tetragonal Nb7Se2 [I4/mmm] / r2SCAN+D4 / mean atomic volume: 18.8 Å³/atom
orthorhombic dipotassium peroxide (K2O2) [Immm] / DFT-HSE06 / theoretical E_g (direct): 4.06 eV
HoIn3Te4 [R-3m] / DFT-r2SCAN / formation energy: -0.74 eV per atom
SmSbO4 [P21/c] / DFT-r2SCAN (remark: without LO-TO splitting) / highest optical phonon frequency at Γ: 767 1/cm